Al3Sb2P (100) (#119) (10.6 Å thin film) was studied in r2SCAN, where its E_vac − E_CBM equals 4.41 eV.
Within LDA, Zn2PCl (#156) is found to have an atomic volume of 20.9 Å3/atom.
Within HSE06@PBE, a free-standing 2D crystal of CaFCl (#156) (1L) (remark: doubtful) is found to have a valence band maximum below the vacuum level of 7.15 eV.
Within PBE, RuNi (10-10) (#166) (5.3 Å thin film) is found to have a mean density of states in a window of roughly ±0.2 eV centred on E_F of 2.007 states/eV per atom.